DFT results

compound & symmetry & system & method & result \\
\hline
triclinic As$_{2}$OS$_{2}$ & No. 1 & ultrathin sheet, 2L & rVV10 & electron affinity 4.2 eV \\
tetragonal Sc$_{3}$AuAl$_{2}$ & No. 123 & - & r2SCAN & lattice constant a 3.425 Å; lattice constant c 9.891 Å; density 5.523 g/cm³; mean distance to the nearest neighbour 2.918 Å; mean distance from Au to its 8 nearest neighbours 2.919 Å \\
tetragonal ScRh$_{2}$NiB & No. 123 & neutral Sc vacancy (V$_\text{Sc}$), 30 atoms per supercell, pure elements as reference & r2SCAN & defect formation energy 5.5 eV \\
InGa3Al2As6 & P1 & neutral Li interstitial, 36-atom cell, from the pure elements & r2SCAN+D3(BJ) & defect formation energy 0.4 eV \\